crystal & symmetry & functional & avg. NN distance at the P site (6 neighbors) [Å] \\
\hline
ordered Ta$_{0.25}$Nb$_{0.75}$P & C2/m & r²SCAN & 2.546 \\
BiPSe$_{4}$ & Cm & GGA-PBE & 2.719 \\
ordered Ta$_{0.5}$Nb$_{0.5}$P & C2/m & GGA-PBE & 2.586 \\